Simulation summary

- SrCo₂Ga₂ (Fddd): mBEEF (remark: doubtful: the gap is so narrow that the bands may be crossed or inverted) calculated Eg 0.02 eV
- InAlTe3 (Pm-3m): LAK calculated Eg 0.00 eV
- In₃Ga₄SbAs₆ (Cm), under biaxial strain of +2% in the (001) plane: optB88-vdW calculated Eg 0.00 eV
- SrCaIrPtSn₄ (Amm2), under biaxial strain of +0.5% in the (001) plane: HSE06 calculated Eg 0.00 eV
- Ta₃VCo₂ (Fmm2), uniaxially strained by +1.5% along [001]: HSE06 calculated Eg 0.00 eV
- CoCuInSb (P2/m): HSE06 calculated Eg 0.00 eV
- Nb₃Co₃Pt₂ (Pmm2), with the lattice vectors of Mo₃Co₃Pt₂: HSE06 calculated Eg 0.00 eV
- GeSi₈C (Cm): WC calculated Eg 0.00 eV